Computed values

orthorhombic RuB2, r2SCAN structure, axes a < c < b
functional: HSE06
average Fermi velocity: 6.68 ×10⁵ m/s